r2SCAN+rVV10 run on bare copper(111), inhibitor layer of 1,3-dimethylimidazol-2-ylidene (bound by IMe → C5H7N2* + ½ H2), in-plane cell area 1.48 nm² (remark: this method missed its lab check on layers' densities and losses) finished: reaction energy per added molecule from 0 to 0.7 per nm² = -1.26 eV, reaction energy per added molecule from 0.7 to 1.3 per nm² = -1.20 eV, reaction energy per added molecule from 1.3 to 2 per nm² = -1.09 eV, reaction energy per added molecule from 2 to 2.7 per nm² = -0.99 eV, reaction energy per added molecule from 2.7 to 3.4 per nm² = -0.56 eV, reaction energy per added molecule from 3.4 to 4 per nm² = -0.39 eV
r2SCAN+rVV10 on rev-vdW-DF2 geometries run on unmodified HfO₂(-111) in the monoclinic phase, ordered monolayer of the thiol C10H5F17S (R-SH → RS* + H*, R = 1H,1H,2H,2H-perfluorodecyl, H* on a surface anion) (remark: not checked against measurements; a small difference, which magnifies errors; at one density or more, protons moved, so the layer isn't quite the equation's product) finished: reaction energy per additional molecule as coverage goes from 2.29 to 3.44 nm⁻² (negative if favourable) = -1.7 eV
HSE06-D3(BJ)//r2SCAN+rVV10 run on dried amorphous SiO2, with strained, exposed Si and 1.4 free OH per nm², inhibitor layer of aniline (bound by aniline → C6H6N* + H*, opening a bond of the surface), 1.45 nm² cell (remark: r2SCAN+rVV10 missed its lab check on layers' densities and losses; one more molecule would fit; one patch of a glass that a learned potential made; sensitive to the site; the slab has a lower form) finished: reaction energy per added molecule from 0.7 to 1.4 per nm² = -1.90 eV, reaction energy per added molecule from 1.4 to 2.1 per nm² = -1.10 eV
RPBE//r2SCAN+rVV10 run on bare ruthenium(0001), inhibitor layer of chlorotrimethylsilane (bound by SiMe3Cl → SiC3H8Cl* + ½ H2), in-plane cell area 1.57 nm² (remark: r2SCAN+rVV10 missed its lab check on layers' densities and losses) finished: reaction energy per added molecule from 0 to 0.6 per nm² = 0.76 eV
optB88-vdW//r2SCAN+rVV10 run on Mo(110), with half a layer of O in threefold hollows (2×1), inhibitor layer of butanethiol (bound by BuSH → C4H9S* + ½ H2), 1.82 nm² cell (remark: r2SCAN+rVV10 missed its lab check on layers' densities and losses) finished: reaction energy per added molecule from 0 to 0.6 per nm² = -2.07 eV, reaction energy per added molecule from 0.6 to 1.1 per nm² = -2.05 eV, reaction energy per added molecule from 1.1 to 1.7 per nm² = -2.00 eV, reaction energy per added molecule from 1.7 to 2.2 per nm² = -2.01 eV, reaction energy per added molecule from 2.2 to 2.8 per nm² = -2.12 eV, reaction energy per added molecule from 2.8 to 3.3 per nm² = -1.84 eV
rev-vdW-DF2 run on (110) face of bare tungsten, ordered monolayer of the carboxylic acid C19H38O2 (R-COOH → RCOO* + ½ H2, R = octadecyl) (remark: not checked against measurements; a small difference, which magnifies errors; at one density or more, a carboxylate has bent over, and binds through its carbon too) finished: reaction energy per additional molecule as coverage goes from 3.54 to 4.04 nm⁻² (negative if favourable) = -2.0 eV
rev-vdW-DF2//r2SCAN+rVV10 run on clean TiN(100), inhibitor layer of HCOOH (bound by HCOOH → CHO2* + ½ H2), in-plane cell area 1.78 nm² (remark: r2SCAN+rVV10 missed its lab check on layers' densities and losses; its electronic state is in doubt) finished: reaction energy per added molecule from 0 to 0.6 per nm² = -2.24 eV, reaction energy per added molecule from 0.6 to 1.1 per nm² = -2.23 eV, reaction energy per added molecule from 1.1 to 1.7 per nm² = -2.23 eV, reaction energy per added molecule from 1.7 to 2.2 per nm² = -2.20 eV, reaction energy per added molecule from 2.2 to 3.4 per nm² = -2.20 eV, reaction energy per added molecule from 3.4 to 3.9 per nm² = -2.17 eV